Calculated properties

| Formula | Symmetry | System | Theory | Remark | Work function φ [eV] |
|---|---|---|---|---|---|
| orthorhombic AlAu₄Pd | #38 | (010) surface plane, film thickness 4.0 Å | DFT-r2SCAN | - | 4.90 |
| tetragonal CrV₇ | #139 | (100) surface plane, film thickness 10.4 Å | r²SCAN+rVV10 | - | 4.98 |
| Cu2HfP2 | P-3m1 | (10-11) surface, 8.6 Å film | r²SCAN+SOC | - | 5.34 |
| monoclinic Ga₃InCu | #11 | (010) surface plane, film thickness 7.8 Å | HSEsol | - | 4.32 |
| Cu₈Sb | - | (110) surface slab, approx. thickness 11 Å, Mn instead of the outermost Cu | DFT-HSE06 | - | 4.27 |
| V3Cr4 | R3m | (11-20) surface, 6.1 Å film | HISS | - | 4.90 |
| Fe4Pt4Ni | I4/mmm | (110) surface, 11.4 Å film | DFT-HSE06 | - | 4.50 |
| cubic ZnCuNiRh | #216 | (110) surface plane, film thickness 6.1 Å | r²SCAN+rVV10 | - | 4.91 |
| β-niobium hemicarbide | - | (112̄0) surface plane, film thickness 5.4 Å | DFT-HSE06 | - | 3.22 |
| tetragonal In₄AgAu | #123 | (101) surface plane, film thickness 3.8 Å | DFT-HSE06 | - | 3.98 |
| tetragonal Ga₅MoSc₂ | #107 | (100) surface plane, film thickness 9.2 Å | DFT-HSE06 | - | 4.40 |
| Ga₈Pd₆Mg | - | (101̄1) surface slab, ~12 Å thick, indexed on the ordered crystal's axes, outermost Ga replaced by Al | DFT (LDA) | - | 4.50 |
| NbWS2Te2 | - | neutral S-on-Te antisite (next to 2 Nb and 1 W) in a sheet, 36-atom cell | DFT-PBEsol | doubtful | 4.97 |
| tetragonal ZnRh₅ | #123 | (101) surface plane, film thickness 10.5 Å | r²SCAN+D3(BJ)-ATM | - | 4.61 |
| orthorhombic V₃AsN | #63 | (110) surface plane, film thickness 5.9 Å | DFT-r2SCAN | - | 3.86 |
| VCu2 | I4/mmm | (101) surface, 9.8 Å film | DFT-PBEsol | - | 4.60 |
| Pd5Te | C2/m | (010) surface, 4.0 Å film | DFT-PBEsol | - | 4.72 |
| LiCe2O3H | Immm | (100) surface, 3.4 Å film | BEEF-vdW | - | 2.34 |
| orthorhombic Ga₅Co₂La | #71 | (100) surface plane, film thickness 6.0 Å | DFT-r2SCAN | - | 4.18 |
| tetragonal Sn₂ZnPdSr | #129 | (100) surface plane, film thickness 4.5 Å | DFT-r2SCAN | - | 3.90 |
| CaBa₃ | - | (110) surface slab, film thickness ~14 Å | DFT-PBEsol | - | 2.49 |
| tetragonal Ni₈Pt | #139 | (100) surface plane, film thickness 15.0 Å | DFT-HSE06 | doubtful: the cells may be in different spin or electronic states, so their differences needn't come from the stated change | 4.16 |
| Ta2NbWC2 | P3m1 | (11-20) surface, 6.2 Å film | DFT-PBEsol | - | 3.77 |
| monoclinic InPt₂Y | #11 | (100) surface plane, film thickness 10.5 Å | r²SCAN+SOC | - | 3.61 |
| SrPt2GaAl | I-4m2 | (100) surface, 10.5 Å film | r²SCAN+SOC | - | 3.70 |
| orthorhombic GaAuCa₂ | #38 | (010) surface plane, film thickness 6.1 Å | DFT-HSE06 | - | 3.19 |
| rhombohedral Ru₅Mo₂ | #166 | (112̄0) surface plane, film thickness 4.0 Å | DFT-PBEsol | - | 4.35 |
| orthorhombic Pt₂MoSiGe₂ | #26 | (110) surface plane, film thickness 9.9 Å | DFT-HSE06 | - | 4.75 |
| CaNbBi2O8 | Cmmm | (010) surface, 3.6 Å film | DFT-HSE06 | - | 5.54 |
| MnAl5 | P-62m | (10-10) surface, 16.2 Å film | r²SCAN+rVV10 | - | 3.83 |
| tetragonal Ta₄HfSi₃ | #140 | (101) surface plane, film thickness 11.3 Å | HSE12s | - | 4.09 |
| BaCrS2 | P4/nmm | (001) surface, 9.0 Å film | DFT-PBEsol | - | 3.06 |